α-cristobalite SiO2(101) with 4.9 single silanols per nm², reaction O-SiH(NMe2)2* + OH → O-Si(NMe2)2(OH)* + H (ligand's substitution by a radical; following O-H* + SiH(NMe2)3 → O-SiH(NMe2)2* + HNMe2; the grafted Si is bonded to one O of the surface), 1.63 nm² cell by HSE06-D3(BJ)//r2SCAN+rVV10 (remark: not checked against measurements; a higher saddle may lie on the way; depends on whether the radical takes a hydrogen bond) => apparent activation energy (TS relative to the separated reactants) -1.54 eV, reverse barrier height with respect to the products in their adsorbed state 0.07 eV, energetic span δE, max(Ej − Ei) with state j after state i, desorption included 0.03 eV
non-crystalline Si3N4 with 4.3 surface NH2 and 4.3 surface NH per square nanometer, reaction N-[C4H8O]* + Hf(MeCp)2Me(OMe) → N-Hf(MeCp)2(OMe)* + [C4H8O]Me* (Hf(MeCp)2Me(OMe) = methoxo(methyl)bis(methylcyclopentadienyl)hafnium) at a full inhibitor layer of butanal (bound by butanal → C4H8O*; 0.9 per nm²), slab cell with a surface area of 1.16 nm² by ωB97M-V//r2SCAN+rVV10 (remark: not checked against measurements; a structure isn't fully relaxed; from a constrained structure, not a true saddle; its edge-sharing tetrahedra may be unusually reactive; one patch of a glass that a learned potential made; the slab has a lower form) => apparent barrier (transition state vs. separated reactants) 3.55 eV, reaction barrier from the adsorbed state 4.80 eV
bare Ru(0001) surface, reaction HfCp(NMe2)3 → C11H22HfN3* + H* (by C-H scission; HfCp(NMe2)3 = (cyclopentadienyl)tris(dimethylamido)hafnium) at a full inhibitor layer of benzaldehyde (bound by benzaldehyde → C7H5O* + ½ H2; 2.5 per nm²), less one molecule per cell,, slab cell with a surface area of 1.57 nm² by optB88-vdW//r2SCAN+rVV10 (remark: not checked against measurements; an unconfirmed saddle) => apparent barrier (transition state vs. separated reactants) -0.42 eV, reaction barrier from the adsorbed state 0.85 eV, TS energy on the inhibited surface relative to that on the uninhibited surface, each at its best site 1.75 eV
bare W(110) surface, reaction [C5H7O2]* + HfCp2Me2 → Me* + [C5H7O2]Hf(C5H5)2Me* (HfCp2Me2 = bis(cyclopentadienyl)dimethylhafnium) at a full inhibitor layer of acetylacetone (enol) (bound by Hacac → C5H7O2* + ½ H2; 2.7 per nm²), slab cell with a surface area of 1.48 nm² by rev-vdW-DF2//r2SCAN+rVV10 (remark: not checked against measurements; an unconfirmed saddle) => apparent barrier (transition state vs. separated reactants) 1.84 eV, reaction barrier from the adsorbed state 2.40 eV
amorphous HfO2 with 6.7 OH per nm², reaction [C6H6N]* + HfCp2Me2 → Me* + [C6H6N]Hf(C5H5)2Me (HfCp2Me2 = bis(cyclopentadienyl)dimethylhafnium) at a full inhibitor layer of aniline (bound by aniline + OH* → C6H6N* + H2O; 4.2 per nm²), 1.19 nm² cell by HSE06-D3(BJ)//r2SCAN+rVV10 (remark: not checked against measurements; one patch of a glass that a learned potential made) => apparent barrier (transition state vs. separated reactants) 1.73 eV, reaction barrier from the adsorbed state 2.45 eV, ΔE, separated reactants → adsorbed products -0.60 eV, ΔE, separated reactants → separated products 0.47 eV